{"formula": "cubic yttrium(III) oxide", "case": "H-Zr pair (H_i–Zr_Y), charge -1, spin 1/2, on the Y site with 6 O at a mean 2.28 Å, about C1 symmetry, nucleus: Y with 6 O at 2.25 to 2.36 Å, 3.78 Å from the atom with the most spin", "xc": "HSE06", "remark": "hardly checked against measurements for such a metal; the isotropic part lacks core polarization", "⁸⁹Y principal hyperfine coupling constant (smallest in magnitude) [MHz]": -1.06, "⁸⁹Y hyperfine A-tensor eigenvalue of second-largest magnitude [MHz]": -1.44, "⁸⁹Y HFC principal value (largest in magnitude) [MHz]": -5.38}